First-principles data

Formula; System; Functional; Remark; Result
the gas-phase abstraction SiCl(CH3)3 + O → SiCl(CH2)(CH3)2 + OH; -; PW6B95-D3(BJ)//ωB97X-D3(BJ); -; molar reaction enthalpy ΔrH at T = 298 K -2.4 kJ mol⁻¹
gas-phase protolysis Ru(acac)3 + HCl → Ru(acac)2Cl + Hacac; Hacac: acetylacetone (enol), acac: acetylacetonate; ωB97M-V//ωB97X-D3(BJ); this method missed its lab check on transition metals' reaction enthalpies; "molar reaction enthalpy ΔrH at T = 298 K 82.4 kJ mol⁻¹; reaction Gibbs energy ΔrG at 100 °C and 1 bar 60.2 kJ mol⁻¹; reaction Gibbs energy ΔrG at 200 °C and 1 bar 53.9 kJ mol⁻¹; reaction Gibbs energy ΔrG at 300 °C and 1 bar 47.7 kJ mol⁻¹; reaction Gibbs energy ΔrG at 400 °C and 1 bar 41.6 kJ mol⁻¹"
oxidative addition reaction CoH(PF3)3 + SiH2Cl2 → CoH(SiH2Cl)Cl(PF3)3 in the gas phase; -; PBE0-D3(BJ)//ωB97X-D3(BJ); "the same calculation in ωB97M-V missed its lab check on transition metals' reaction enthalpies; an atom bridges the metal and another atom in the product"; molar reaction enthalpy ΔrH at T = 298 K -53.8 kJ mol⁻¹